According to DFT-PBEsol, polar orthorhombic (Pca21) ZrO2 with Ho on 6.25% of the cation sites and compensating vacancies on 1.56% of the O sites (stress-free, one quasi-random Zr30Ho2O63 cell, single domain, axis 1 the long one and 3 along the polarization as counted from fluorite) (remark: not checked against measurements) has an elastic constant C11 of 347 GPa, an elastic constant C22 of 362 GPa, an elastic constant C33 of 357 GPa, an elastic constant C23 of 124 GPa, an elastic constant C13 of 113 GPa and an elastic constant C12 of 143 GPa.
According to DFT-PBEsol, Ca- and W-codoped o-HfO2 (Pca2₁), Ca at 6.25% and W at 6.25% of the cation sublattice (cell and ions relaxed to zero stress, single Hf28Ca2W2O64 SQS cell, single-domain state, 1 along the long axis, 3 along P measured from the fluorite phase) (remark: not checked against measurements) has an elastic constant C11 of 350 GPa, an elastic constant C22 of 372 GPa, an elastic constant C33 of 364 GPa, an elastic constant C23 of 124 GPa, an elastic constant C13 of 108 GPa and an elastic constant C12 of 136 GPa.
At the DFT-PBEsol level, wurtzite ZnO with Na on 8.33% of the cation sites and B on 8.33% of the cation sites (stress-free, one quasi-random Zn40Na4B4O48 cell, single domain) (remark: not checked against measurements) shows an elastic constant C11 of 162 GPa, an elastic constant C12 of 95 GPa, an elastic constant C13 of 88 GPa, an elastic constant C33 of 175 GPa and an elastic constant C44 of 34 GPa.
At the DFT (LDA) level, Y,Ce-codoped polar orthorhombic (Pca2_1) HfO2 with Y on 6.25% and Ce on 3.12% of the cation sites and compensating vacancies on 1.56% of the O sites (cell and ions relaxed to zero stress, single Hf29Y2CeO63 SQS cell, single-domain state, 1 along the long axis, 3 along P measured from the fluorite phase) (remark: not checked against measurements) shows an elastic constant C11 of 400 GPa, an elastic constant C22 of 396 GPa, an elastic constant C33 of 391 GPa, an elastic constant C23 of 136 GPa, an elastic constant C13 of 137 GPa and an elastic constant C12 of 165 GPa.